First-principles data

When the band of the Si-O stretch of O bonded to Hf and Si (mixed with the Hf-O stretch of O bonded to Hf and Si; one mode per cell) at the reacting site after the step O-H* + HfI4 → O-HfI3* + HI on hydroxylated α-cristobalite SiO2(101) (single silanols, 4.9 OH/nm²) (cell area 1.6 nm²) is calculated with HSE06-D3(BJ) (remark: not checked against measurements; the product may have lower forms), the IR intensity per cell from the dynamic dipole normal to the surface is 470 km/mol.